Q: What does r2SCAN give for Zr3Al2O (P4132)?
A: The density is 5.71 g cm⁻³, the energy above the convex hull of competing phases is 4 meV/atom, the atomisation energy per atom is 5.84 eV/atom and the total density of states (TDOS) at E_F is 0.30 per eV per atom.

Q: What does r2SCAN give for V2S (P4/nmm)?
A: The density is 5.03 g cm⁻³, the energy above the convex hull of competing phases is 156 meV/atom, the atomisation energy per atom is 4.82 eV/atom and the total density of states (TDOS) at E_F is 0.56 per eV per atom.

Q: What does r2SCAN+rVV10 give for trigonal MgGaS2Cl (P-3m1)?
A: The density is 3.04 g cm⁻³, the energy above the convex hull of competing phases is 11 meV/atom and the atomisation energy per atom is 3.88 eV/atom.

Q: What does r2SCAN+U give for trigonal Ba2NiIrO6 (P3m1)?
A: The density is 7.62 g cm⁻³, the energy above the convex hull of competing phases is 27 meV/atom and the total density of states (TDOS) at E_F is 0.12 per eV per atom.